r2SCAN meta-GGA gives the 99Ru Mössbauer spectrum of Ru3Ir (Pmm2) an average Mössbauer isomer shift (IS) referenced to ruthenium metal of -0.04 mm/s.

r2SCAN meta-GGA predicts that TcLu2Ba3O9 (No. 164) has a Tc magnetic moment of 0.55 μB.

r2SCAN meta-GGA gives In4RhMg3 (No. 139) a Mg–In nearest-neighbor distance of 2.96 Å, a Rh–In nearest-neighbor distance of 2.96 Å and a minimum Mg–Mg interatomic distance of 3.06 Å.

HSE06 hybrid DFT predicts that Co2TlRb2F7 (No. 44) has a calculated energy band gap of 5.11 eV.

r2SCAN+rVV10 gives C15H17N5S2 (No. 2) a density of states effective mass for electrons of 9.6 m_0, a conduction band effective density of states N_c at 300 K of 7.4e+20 cm^-3, an energy offset of the second conduction band from the first of 0.11 eV, an effective mass (holes) of 13 m_0, a hole DOS effective mass of 9.8 m_0 and a valence-band effective DOS at 300 K of 7.7e+20 cm^-3.

HSE06 hybrid DFT gives Ba2VO4 (I4/mmm) a largest magnitude of the magnetisation integrated over one V-centred atomic sphere of 0.78 μB.

r2SCAN+rVV10 predicts that ZrTe5 (Cm) has a shear elastic modulus of 14.2 GPa, a Young's modulus E of 35.2 GPa, a Poisson ratio of 0.24, a mass density of 6.17 g/cm^3, a bulk modulus of elasticity of 19.6 GPa and a universal anisotropy index (5G_V/G_R + K_V/K_R − 6) of 3.1. Experimentally, ZrTe5 (Cmcm) has a density of 6.079 g/cm³ (298 K, pycnometry). Experimentally, ZrTe5 (orthorhombic, Cmcm) has a Young's modulus of 110 GPa (single crystal, 298 K, approximate value, flexural, vibrating reed).

r2SCAN+rVV10 gives CdAgTl2Br5 (No. 36) a mean atoms-in-molecules (AIM) charge on Tl of 0.69 e, a mean atoms-in-molecules (AIM) charge on Ag of 0.47 e, a mean atoms-in-molecules (AIM) charge on Cd of 1.09 e and a mean atoms-in-molecules (AIM) charge on Br of -0.59 e.

HSE06 hybrid DFT predicts that BiInAu2 (No. 6) has a calculated fundamental gap including spin–orbit effects of 0.00 eV.

r2SCAN+rVV10 gives GdAg3Cl6 (C2) a spontaneous magnetization of 0.33 T.

r2SCAN meta-GGA gives La2YPt4Ga3 (P-4m2) a ⟨V_Bader⟩(La) of 21.9 Å³, a ⟨V_Bader⟩(Y) of 15.2 Å³, a ⟨V_Bader⟩(Pt) of 25.7 Å³ and a ⟨V_Bader⟩(Ga) of 15.8 Å³.

r2SCAN meta-GGA predicts that Rh2MgCa8 (No. 12) (remark: elastically unstable) has a C44 of 10.0 GPa, a C55 of 18.7 GPa, a C66 of -1.5 GPa, a C15 of -4.2 GPa, a C25 of -4.1 GPa and a C35 of 0.3 GPa.

r2SCAN+U predicts that VPaKO4 (No. 74) has an average volume per atom of 15.8 Å³/atom.

r2SCAN meta-GGA gives In4AuPt3Ba2 (No. 115) an interband ε_2 at 3 eV of 7.2 and an interband ε_2 at 5 eV of 5.0.

r2SCAN meta-GGA gives Zn2Ir4ZrHf (No. 123) a perceptual lightness L* of 77, a colour parameter a* of 11, a CIELAB yellow-blue coordinate b* of 12 and a CIE 1976 a,b chroma of 16.

r2SCAN meta-GGA gives In3Pd2Y2 (No. 12) an average volume per atom of 22.1 Å³/atom.